DFT results

The point defect In_Sc (site 3 of 3) in Sc5Ti3N8 (R-3m) (1 in 10) was studied in DFT-HSE06 (remark: doubtful: it includes the strain energy of another functional's geometry), where its substitution energy equals 5.90 eV.
Within DFT-PBEsol, the point defect Zr_Th in ThSnI6 (P-31c) (1 in 4) is found to have a substitution energy of 1.45 eV.
Within DFT-r2SCAN, Nb substituting for Mo (site 2 of 3) in TiMo3Ga2C2 (P3m1) (1 in 12) is found to have a substitution energy of -0.94 eV.
The point defect Ta_Zr in rock-salt ZrN (Fm-3m) (1 in 27) was studied in r2SCAN+SOC, where its substitution energy equals 2.00 eV.